Calculated properties

Within PBE0-D3(BJ), the gas-phase reaction Zn(dmamp)2 → Zn(dmamp) + dmamp (dmamp: 1-dimethylamino-2-methyl-2-propoxo) is found to have a Zn-O distance to the leaving ligand in the reactant of 1.862 Å, a Zn-N distance to the leaving ligand in the reactant of 2.185 Å, a total Wiberg-Mayer bond order to the leaving ligand of 0.49, a Bader charge on the leaving ligand in the reactant of -0.62 e and an electronic dissociation energy to unrelaxed fragments of 438 kJ/mol. An In atom (bonded to 5 O; 3.46 Å from the defect) at interstitial H (charge -1; as H on metal; nearest metals In at 1.8 Å, In at 2.1 Å, Zn at 2.9 Å, In at 3.4 Å and In at 3.5 Å) in InGaZnO₄ in a low-density amorphous state at 5.53 g/cm³ was studied in LAK on r2SCAN geometries (remark: such values missed their lab check, which had only other elements; a learned potential made the glass; usually not the lowest form at this charge), where its quadrupole coupling C_Q of ¹¹⁵In equals -129 MHz. Within HSE06, the Fᵢ-N_O associate in low quartz (O₂Si) (ground-state structure at each charge state q) (remark: the supercell may bias an open shell's anisotropy; not checked against measurements) is found to have a lowest principal value of the elastic dipole (positive if it expands the crystal) (charge -1, Fermi level at the valence band top) of 2.3 eV, a middle principal value of the elastic dipole (positive if it expands the crystal) (charge -1, Fermi level at the valence band top) of 6.6 eV and a highest principal value of the elastic dipole (positive if it expands the crystal) (charge -1, Fermi level at the valence band top) of 8.6 eV. Bis(ethylcyclopentadienyl)ruthenium adsorbed on a full inhibitor layer of (dimethylamino)trimethylsilane (bound by SiMe3(NMe2) → SiC5H14N* + ½ H2; 2.0 per nm²), less one molecule per cell, on pristine Co(0001) (lateral cell area: 1.47 nm²) was studied in transition-state theory on optB88-vdW//r2SCAN+rVV10 (remark: not checked against measurements; with estimated vibrations), where its Arrhenius activation energy of molecular desorption (250 °C) equals 1.39 eV, its log10 of the rate constant of molecular desorption in s⁻¹ (150 °C) equals 1.7, its log10 of the rate constant of molecular desorption in s⁻¹ (250 °C) equals 4.9 and its log10 of the rate constant of molecular desorption in s⁻¹ (350 °C) equals 7.0. Within HSE06-D3(BJ)//r2SCAN+rVV10, the reaction SiH2(g) → SiH2* (addition to dangling bonds; the Si atom bridges the two sites) at two neighbouring atoms of a step's edge (bare C and bare C) on otherwise H-terminated 4H-SiC(0001) with bilayer steps (2.62 nm² slab cell) (remark: not checked against measurements; a structure isn't fully relaxed; one of the step's bonds has already formed) is found to have an adsorption energy before reaction (negative if bound) of -4.02 eV. The point defect Sb_Al in wurtzite AlN (charge q = 0, n_def = 1×10²⁰ cm⁻³) was studied in HSE06 (partly with r2SCAN force constants) + T-matrix and Boltzmann transport (remark: the same calculation in r2SCAN missed its lab check), where its lattice thermal conductivity at 300 K (perpendicular to c) equals 101 W/(m K) and its lattice thermal conductivity at 300 K (along c) equals 104 W/(m K). Au on Zr's site in ZrO2 (Pca21) was studied in r2SCAN with HSE06 band edges, where its zero phonon line (hole capture at charge -2) equals 2.99 eV, its relaxation energy (hole capture at charge -2) equals 1.00 eV, its mean phonon energy (hole capture at charge -2) equals 60 meV, its lower bound on the Huang Rhys factor (hole capture at charge -2) equals 16.6, its classical barrier to nonradiative capture (hole capture at charge -2) equals 0.99 eV and its emission width at 300 K (hole capture at charge -2) equals 0.64 eV. Within r2SCAN on r2SCAN+rVV10 geometries, a surface Al atom (bonded to 6 Al, and to Cl and Ti of the adsorbate; 0.3 Å above the adsorbate-free surface's top heavy atom; one of 2 alike) beside intact adsorbed TiCl4 on bare Al(111) surface (areal coverage of 0.91 per square nanometer) is found to have a Bader charge of Al (ground state) of 0.67 e and a Bader charge of Al (with the core hole, counting its charge) of -0.54 e. Within r2SCAN+rVV10, clean InP(110) with adsorbed HBr (undissociated, 0.68 molecules/nm²) (remark: at best metastable, as a reacted form is lower in r2SCAN+rVV10) is found to have a net Bader charge on the adsorbate of 0.03 e and a vacuum level shift on adsorption of -0.31 eV. An O atom (neighbours Ga at 1.83 Å (which has 4 O), Zn at 1.95 Å (4 O), Zn at 1.98 Å (4 O); 2.85 Å from the defect) at an O vacancy holding one H (charge -1; as H on metal; the missing O was bonded to 1 In, 2 Ga and 1 Zn; nearest metals Zn at 1.5 Å, Ga at 1.8 Å, Ga at 2.1 Å, Zn at 2.6 Å and In at 3.6 Å) in amorphous InGaZnO_x (In/Ga/Zn molar ratio 2/3/1) was studied in r2SCAN ΔSCF (remark: not checked against measurements; a learned potential made the glass; metals trap two of the electrons, and in HSE06 such forms are almost never as stable as charge +1; without the cell's charged background, about 0.2 eV higher per unit of positive charge), where its core-level O 1s binding-energy shift (relative to its element's mean in the defect-free film) equals -0.41 eV. Within r2SCAN-D4//ωB97X-D3(BJ), the gas-phase dissociative ionization e⁻ + PO(OMe)2 → PO(OMe) + OCH3⁺ (rearranged) + 2 e⁻ (remark: not checked against measurements) is found to have a thermochemical threshold energy at 0 K of 9.39 eV. the gas-phase reaction SiCl(CH3)3 + Si(OH)3(Si(OH)3) → Si(CH3)3(Si(OH)3) + SiCl(OH)3 (second reactant: a molecular model of an oxygen vacancy, which is an Si-Si bond; surface modeled: silica) was studied in transition-state theory with Eckart tunneling on r2SCAN-D4//ωB97X-D3(BJ) (remark: not checked against measurements; another of the model's groups binds in the highest saddle, which may lie too low), where its log10 of the rate constant in cm³ molecule⁻¹ s⁻¹ (100 °C, high-pressure limit) equals -44.1, its log10 of the rate constant in cm³ molecule⁻¹ s⁻¹ (200 °C, high-pressure limit) equals -38.4, its log10 of the rate constant in cm³ molecule⁻¹ s⁻¹ (300 °C, high-pressure limit) equals -34.6 and its log10 of the rate constant in cm³ molecule⁻¹ s⁻¹ (400 °C, high-pressure limit) equals -32.0. Within binary-encounter-Bethe (BEB) theory on Hartree-Fock orbitals with an ωB97M-V threshold, gaseous SiFBr3 (name: tribromofluorosilane) (remark: not checked against measurements) is found to have a total electron-impact ionization cross section at 100 eV of 13.4 Å², a total electron-impact ionization cross section at 200 eV of 10.4 Å², a total electron-impact ionization cross section at 500 eV of 6.00 Å² and a total electron-impact ionization cross section at 1000 eV of 3.61 Å². Within one-shot HSE06 on r2SCAN+rVV10 orbitals and geometries, a freestanding HfO₂ membrane with (101) faces and 6 cation layers, derived from the tetragonal P42/nmc polymorph (orientation given for a 3.6 × 3.6 × 5.2 Å bulk cell, uncapped, gadolinium doping in the second cation plane, 2 Gd in place of Hf with 1 oxygen vacancy per 45 Å² cell) (remark: not checked against measurements; the doped film is only metastable; the k-mesh can miss a band edge; 4f levels left out) is found to have an ionisation energy (face near the dopants) of 6.68 eV, an ionisation energy (far face) of 7.90 eV, an electron affinity (face near the dopants) of 1.62 eV, an electron affinity (far face) of 2.84 eV and a calculated band gap (counting any surface states) of 5.06 eV. The initial uptake of bis(ethylcyclopentadienyl)ruthenium after the inhibitor 3-hexyne (100 Pa; a full layer wherever it stays) on bare Ru(0001) vs. methylated a-SiO₂ as a SiOCH model (2.8 nm⁻² Si-CH₃, 1.4 nm⁻² OH) (precursor partial pressure 10 Pa) was studied in transition-state theory on rev-vdW-DF2//r2SCAN+rVV10 (no better than guessing on published processes) (remark: this method missed its lab check on sticking probabilities; first steps on ideal surfaces, not a film's selectivity; one patch of a glass that a learned potential made; the limits are for a further step that takes 1 s or no time; the slab may have a lower form; this approach missed its lab check on selectivity; uptake on Ru(0001) is rough; uptake on SiOCH may be too high), where its lower limit of log10 of the uptake rate on Ru(0001) over that on SiOCH (150 °C) equals -0.8 and its upper limit of log10 of the uptake rate on Ru(0001) over that on SiOCH (150 °C) equals 2.2. Within r²SCAN, an In atom (bonded to 4 O; to 5 O without the defect; 3.94 Å from the defect) at an O vacancy holding one H (charge -1; as H on metal; the missing O was bonded to 3 In; nearest metals In at 2.1 Å, In at 2.1 Å, In at 3.1 Å, In at 3.6 Å and Ga at 3.7 Å) in amorphous InGaZnO_x (In/Ga/Zn molar ratio 10/1/1) (remark: not checked against measurements; a learned potential made the glass; it may ionize in a larger cell; metals trap two of the electrons, and in HSE06 such forms are almost never as stable as charge +1; includes a lasting rearrangement of the glass; without the cell's charged background, about 0.2 eV higher per unit of positive charge; with the core hole its sign may differ) is found to have an initial-state In 1s binding-energy shift (relative to its element's mean in the defect-free film) of 0.49 eV and an initial-state In 1s binding-energy shift (relative to the same atom without the defect) of 0.05 eV. Within HISS, a Ga dangling bond (backed by two As and one O) with added H near the interface of Al2O3 on Ga-terminated GaAs(001) (0.7 Å into the GaAs from interface 1, its upper cation-terminated (001) face against Al₂O₃) (remark: one site in one model; a lower structure may be missing; not checked against measurements) is found to have a passivation reaction energy (negative if exothermic) exchanging atoms with H2 molecules (Fermi level at mid-gap of GaAs) of -0.38 eV. Within r2SCAN on r2SCAN+rVV10 geometries, the reaction Si-O + H2O → Si-OH + H-O of one molecule with one Si-O bond in a-HfSiO₄ (one typical bond, r = 1.62 Å, θ(Si–O–Si) = 140°, nearest neighbors of attacked Si: 4 O, of leaving O: 2 Si) (remark: not checked against measurements; a learned potential made the glass; other bonds change too; the search is unsure in glasses with a metal) is found to have an energy of the molecule beside the bond before it reacts (relative to the free gas and the empty glass) of -1.05 eV. the reaction Rh(acac)(cod)* → Rh(CH3C(O)CHC(CH2)O)(cod)* + H* on Rh(111) precovered with 10.2 Si per nm² (1.57 nm² cell, acac: acetylacetonate, cod: 1,5-cyclooctadiene) was studied in optB88-vdW//rev-vdW-DF2 (remark: the same calculation in rev-vdW-DF2 missed its lab check on clean surfaces' barriers; the barrier may be far too high, as the path may not begin at the reactant's lowest pose; only an estimate, as no saddle converged), where its energy of the transition state relative to the gas-phase reactant equals -2.34 eV. Within PBE0-D3(BJ) on r2SCAN+rVV10 geometries, one He atom in a-GeS₂ (at one supercell's bottleneck, with a closest He–S contact of 2.75 Å and its centre 2.71 Å from the nearest atom of the empty host) (remark: not checked against measurements; a learned potential made the glass) is found to have a barrier to permeation (highest point of the easiest path through the glass, relative to the free gas) of 0.10 eV and a barrier to diffusion (highest point of the easiest path through the glass, relative to the lowest site) of 0.14 eV. Within HSE06-D3(BJ)//r2SCAN+rVV10, the ligand transfer F* + Sn(acac)2 → acac* + SnF(acac), which hands acac to the added Al atom (originally bonded to 5 F) on alpha-AlF₃ (011̄2) slab with one surplus AlF₃ formula unit on the surface (lateral cell area of 1.92 nm²) (remark: r2SCAN+rVV10 missed its lab check on barriers; a barrierless path may exist; a lower path may exist) is found to have an activation barrier (from the adsorbed state) of 0.18 eV, a transition-state energy (relative to the separated reactants) of -0.47 eV and a reverse barrier (from the adsorbed products) of 1.60 eV. Within scalar-relativistic LDA, an isolated system of one neutral silicon atom and one neutral argon atom (lowest-energy state found, zero impact parameter, as a function of c.m. collision energy) (remark: not checked against measurements) is found to have a distance of closest approach (at 1000 eV) of 0.4261 Å and a distance of closest approach (at 3000 eV) of 0.2615 Å. Within PBE0-D3(BJ)//ωB97X-D3(BJ), gaseous Ta(NMe2) (name: (dimethylamido)tantalum) (remark: not checked against measurements; not a one-electron transition, so may not be a spectrum's first strong band) is found to have a vertical ionization energy of 6.43 eV. Within a collision-limit estimate on ωB97M(2)//PBE0-D3(BJ), the gas-phase reaction ZnCl(OMe) → ZnCl + OMe (remark: not checked against measurements) is found to have a log10 of an upper bound on the high-pressure rate constant in s⁻¹ (200 °C) of -20.1, a log10 of an upper bound on the high-pressure rate constant in s⁻¹ (300 °C) of -13.5 and a log10 of an upper bound on the high-pressure rate constant in s⁻¹ (400 °C) of -8.9.